adsorbate-free Ru(0001), band of the C-C stretch of CH bonded to two C and Ru (mixed with the bend of CH bonded to two C and Ru; the highest in wavenumber of 4 such; one mode per cell) at the reacting site after the step C5H5* → C5H4* + H* (earlier: Cp is adsorbed alone), in-plane cell area of 1.0 nm²
functional: PBEsol
remark: such values missed their lab check in r2SCAN+rVV10; the product may have lower forms
harmonic wavenumber: 1341 cm-1

C_O + H near the interface of amorphous SiO2 on amorphous InGaZnO4, distance from interface 1 into the amorphous SiO2: 1.2 Å
functional: HSE06
remark: one site in one model; one charge is only metastable; the passivant doesn't stay bonded at the defect; the defect moves or rebonds away from this site; includes a wider rearrangement of the stack; an unsure charge correction; this method missed its lab check
transition level above valence band of amorphous InGaZnO4 (+5/+4): 2.70 eV